Simulation summary

Crystal, System, Theory, Remark, Result
"bare Si(100), with buckled dimers (p(2×2))", "reaction N2H4 → NHNH2* + H* (dissociative adsorption), 1.18 nm² cell", rev-vdW-DF2//r2SCAN+rVV10, r2SCAN+rVV10 missed its lab check on barriers, Ea (from the adsorbed state) 0.74 eV; energy of the transition state with respect to the infinitely separated reactants -0.94 eV; backward energy barrier 1.05 eV
bare TiN(100), "reaction EtOH → C2H5O* + H* (by C-H scission, on the surface's metal atoms; EtOH = ethanol), 1.16 nm² cell", rev-vdW-DF2//r2SCAN+rVV10, r2SCAN+rVV10 missed its lab check on barriers, Ea from the adsorbed state 1.79 eV; apparent activation energy relative to the separated reactants 1.01 eV
SiO2(101) surface in the α-cristobalite phase with a silanol number of 4.9 OH/nm² (single silanols), "etch step (*O)3SiCl + Cl2(g) → (*O)2SiCl2 + *OCl (Cl2 breaking the Si-O back bond), 1.63 nm² surface cell", RPBE//r2SCAN+rVV10, r2SCAN+rVV10 missed its lab check on barriers; a lower path may exist, energy barrier from the adsorbed reactants to the transition state 3.07 eV; ETS (relative to separated reactants) 3.17 eV; energy barrier for the reverse reaction 0.27 eV; overall energy barrier (largest rise from any state to a later one) 3.17 eV
"Si0.5Ge0.5(001) 2×1 surface with spectator H adatoms away from the reaction site, its in-plane lattice fixed to that of Si (−2.0% strain)", "reaction Cl* + H* → HCl(g) (recombinative desorption) at neighbouring atoms of two dimers in one row (Si-Cl and Si-H), 2.36 nm² surface cell", HSE06-D3(BJ)//r2SCAN+rVV10, r2SCAN+rVV10 missed its lab check on barriers; a lower path may exist; one random arrangement of the alloy; the saddle may be that of another motion, "activation energy barrier (Ea) 3.03 eV; reverse barrier from the adsorbed products 0.11 eV; energetic span of the reaction path, desorption included (largest rise from any state to a later one) 3.22 eV"
"Si3N4 (amorphous, surface NH2: 4.3 nm⁻², surface NH: 4.3 nm⁻²)", "etch step (*N)2SiF2 + HF(g) → (*N)SiF3 + *NH (HF breaking the Si-N back bond; once the site has reacted with 1 HF), Si center, neighbors before reaction F (1.59 Å), F (1.61 Å), N (1.73 Å) and N (1.75 Å), scission of the 1.73 Å bond, 1.16 nm² cell", RPBE//r2SCAN+rVV10, "r2SCAN+rVV10 missed its lab check on barriers; its edge-sharing tetrahedra may be unusually reactive; one patch of a glass that a learned potential made; one site of one small amorphous model; the surface is metastable, as it has a lower form", energy barrier from the adsorbed reactants to the transition state 1.23 eV; ETS (relative to separated reactants) 1.16 eV; energy barrier for the reverse reaction 0.71 eV
β-Ga2O3(010) slab with a fluorinated surface holding 11.6 F per nm², "ligand transfer F* + HCOOH → HCOO* + HF, which hands HCOO to a top Ga atom (originally bonded to 3 F and 2 O), 1.37 nm² surface cell", rev-vdW-DF2//r2SCAN+rVV10, "r2SCAN+rVV10 missed its lab check on barriers; a lower path may exist; the barrier may be largely the molecule's release from another site; the saddle may be that of another motion; the surface is metastable, as it has a lower form", intrinsic activation energy (relative to the adsorbed reactant) 1.08 eV; ETS relative to the separated reactants -0.33 eV; reverse barrier from the adsorbed products 1.00 eV
"stepped 4H-SiC(0001) surface with bilayer steps, H-terminated except at the reaction site", "reaction SiH2Cl* + H* → SiH2* + HCl(g) (elimination from an adsorbed fragment; the group's Cl leaves with the other site's H, and its Si atom bonds to that site) at two neighbouring atoms of a step's edge (C-SiH2Cl and C-H), 2.62 nm² surface cell", HSE06-D3(BJ)//r2SCAN+rVV10, not checked against measurements; a higher saddle may lie on the way; the reference surface relaxed to a lower form; the saddle covers only part of the step, activation energy barrier (Ea) 3.42 eV; reverse barrier from the adsorbed products 0.37 eV
H-covered GaN(0001)-2×2 with N adatoms, "reaction CH3(g) + H* → CH4(g) (abstraction by a radical) at a surface N adatom, 1.05 nm² cell", ωB97M-V//r2SCAN+rVV10, r2SCAN+rVV10 missed its lab check on barriers; a higher saddle may lie on the way; an electron probably moves on adsorption; the barrier may be largely the molecule's release from another site; the surface has already gained unpaired spins, activation barrier from the adsorbed state 1.65 eV
"amorphous Al2O3 with an OH density of 7.2 per nm², holding the product of O-H* + MoOCl4 → O-MoOCl3* + HCl", "reaction MoOCl3* + H2 → MoHOCl2* + HCl, 1.11 nm² supercell", HSE06-D3(BJ)//r2SCAN+rVV10, not checked against measurements; one patch of a glass that a learned potential made; the slab has a lower form, "Ea from the adsorbed state 1.09 eV; apparent activation energy relative to the separated reactants 0.94 eV; energy of the adsorbed products relative to the separated reactants 0.52 eV; reaction energy to the fully separated products, referenced to the separated reactants 0.84 eV; by-product desorption energy 0.32 eV"
"fluorinated monoclinic ZrO2(-111), with 18.0 F per nm²", "etch step *ZrF4 + HCl(g) → *ZrF4-Cl + H (on 1 O) (HCl splitting its H-Cl bond), at a site with one Zr that starts bonded to O at 1.97, O at 1.99, O at 2.24, F at 2.02, F at 2.07, F at 2.16 and F at 2.36 Å, 1.33 nm² cell", rev-vdW-DF2//r2SCAN+rVV10, "not checked against measurements; a lower path may exist; the saddle may be that of another motion; the surface is metastable, as it has a lower form", energy barrier from the adsorbed reactants to the transition state 1.55 eV; ETS (relative to separated reactants) 1.22 eV; overall energy barrier (largest rise from any state to a later one) 1.55 eV
W(110) (clean surface), "reaction C7H5O* + H2 → benzaldehyde + H* at a full inhibitor layer of benzaldehyde (bound by benzaldehyde → C7H5O* + ½ H2; 2.0 per nm²), 1.48 nm² supercell", r2SCAN+rVV10, this method missed its lab check on layers' densities and losses; a lower path may exist, Ea from the adsorbed state 0.58 eV; apparent activation energy relative to the separated reactants 0.46 eV; largest barrier from a minimum on the path itself 0.94 eV